Calculated properties

Crystal  Space group  Case  Method  Remark  Electron affinity [eV]
Ba<sub>2</sub>AuCuAs<sub>2</sub> (11-20) surface  P-6m2, #187  film thickness 11.0 Å  vdW-DF-C09  -  2.96
Cs<sub>2</sub>CuBrCl<sub>6</sub> (100) surface  I4/mmm, #139  film thickness 3.7 Å  r2SCAN  -  6.07
Ca<sub>3</sub>TaN<sub>3</sub> (001) surface  Cmcm, #63  film thickness 10.2 Å  HSE06  -  2.23
Bi<sub>5</sub>SbSe<sub>2</sub>Te<sub>7</sub>  Cm, #8  two-dimensional (2D) nanosheet, 1-layer slab  HSE06+D3  -  4.41
Sn<sub>3</sub>PtS<sub>8</sub>  R-3m, #166  two-dimensional (2D) nanosheet, 2 monolayers  HSE06+D3  -  4.82
BeCd2ZnS4  R3m  (11-20) surface, 5.8 Å film  HSE06  -  3.46
CdInSbSe  -  slab cut parallel to the (11-20) plane, ca. 9 Å thick, in the ordered crystal's own setting  HSE06  -  3.67
Ag<sub>2</sub>SnSe<sub>2</sub>Te (010) surface  Cmc2<sub>1</sub>, #36  film thickness 3.8 Å  HSE06  -  3.86
Cs<sub>2</sub>GeF<sub>2</sub>Cl<sub>4</sub> (100) surface  I4/mmm, #139  film thickness 3.5 Å  LDA  -  2.99
SrNiF4  -  (010) film, about 7 Å thick (on the ordered crystal's own axes)  r2SCAN  not the ground state  3.74
K<sub>4</sub>AgCl<sub>5</sub> (100) surface  I4, #79  film thickness 9.5 Å  PBEsol  -  1.95
powellite (calcium molybdate)  -  (001) surface, film thickness 8.5 Å  HSE06  -  3.70
ordered NaCl<sub>0.8</sub>Br<sub>0.2</sub> (110) surface  C2/m, #12  film thickness 15.1 Å  HSE06  -  1.71
YScInN<sub>3</sub> (010) surface  Pmmn, #59  film thickness 9.4 Å  r2SCAN  -  2.30
scandium thiophosphate  -  neutral missing sulfur atom (VS) (site 4 of 4) in a sheet, 36-atom simulation cell  HSE06  doubtful  4.19
Rb<sub>2</sub>MgCl<sub>2</sub>I<sub>2</sub> (100) surface  I4/mmm, #139  film thickness 12.7 Å  HSE06  -  1.85
Ga2SeS  R3m  sheet, 3 layers  LDA  doubtful  4.71
GeSSe  Pmm2  sheet, 2 layers  HSE06+D3  doubtful  3.69
magnesium cyanamide (110) surface  I-42d, #122  film thickness 6.3 Å  r2SCAN  -  1.85
LuYO<sub>4</sub> (010) surface  Cm, #8  film thickness 9.1 Å  r2SCAN  -  1.17
ordered Ga<sub>0.2</sub>Al<sub>0.8</sub>P<sub>0.8</sub>As<sub>0.2</sub> (100) surface  Imm2, #44  film thickness 3.9 Å  r2SCAN  -  3.62
LiMgH<sub>3</sub> (11-20) surface  R-3, #148  film thickness 7.4 Å  WC  -  2.12
Rb<sub>2</sub>MgFeH<sub>6</sub> (11-20) surface  P-3m1, #164  film thickness 11.9 Å  LDA  -  2.05
gallium(II) sulfide (100) surface  Pnnm, #58  film thickness 10.4 Å  PBEsol  -  4.39
CsMo3S3  P63/m  (0001) surface, 8.8 Å film  PBEsol  -  4.03
Ca<sub>2</sub>BN<sub>2</sub>F (001) surface  Pnma, #62  film thickness 9.9 Å  PBEsol  -  1.94
Fr<sub>2</sub>ScAgCl<sub>6</sub> (110) surface  Fm-3m, #225  film thickness 14.7 Å  r2SCAN  -  3.27
SrHN (010) surface  Pnma, #62  film thickness 9.7 Å  HSE06  -  1.35
ordered In<sub>0.6</sub>Al<sub>0.4</sub>P<sub>0.8</sub>Sb<sub>0.2</sub> (11-20) surface  R3m, #160  film thickness 4.1 Å  r2SCAN  -  3.57
Cs<sub>2</sub>NaTiBr<sub>6</sub> (110) surface  Fm-3m, #225  film thickness 7.7 Å  r2SCAN  -  4.02
ordered In<sub>0.5</sub>Al<sub>0.5</sub>P<sub>0.5</sub>As<sub>0.5</sub> (100) surface  Pmn2<sub>1</sub>, #31  film thickness 4.1 Å  r2SCAN  -  3.63
ZrSe<sub>2</sub>Cl<sub>2</sub>  -  fluorine-for-chlorine substitution (FCl) in a sheet, dopant: F, 8.33%  HSE06  -  4.08